First-principles data

With r2SCAN shifted to the HSE06 gap, we obtain for SrAl2O4 (P63) a lowest photon energy with direct absorption coefficient α_dir ≥ 1 μm⁻¹ of 6.49 eV, a calculated offset of the absorption onset above the band gap of 0.66 eV, a lowest photon energy with direct absorption coefficient α_dir ≥ 10 μm⁻¹ of 7.18 eV, a 589 nm absorption coefficient due to k-conserving transitions of 0.00 per μm and a theoretical maximum power conversion efficiency of a 0.5 μm thick solar cell from direct absorption of 0.0 %.
With r2SCAN shifted to the HSE06 gap, we obtain for Cs2KPbF8 (P2/m) a lowest photon energy with direct absorption coefficient α_dir ≥ 1 μm⁻¹ of 4.15 eV, a calculated offset of the absorption onset above the band gap of 0.05 eV, a lowest photon energy with direct absorption coefficient α_dir ≥ 10 μm⁻¹ of 4.99 eV, a 589 nm absorption coefficient due to k-conserving transitions of 0.00 per μm and a theoretical maximum power conversion efficiency of a 0.5 μm thick solar cell from direct absorption of 0.0 %.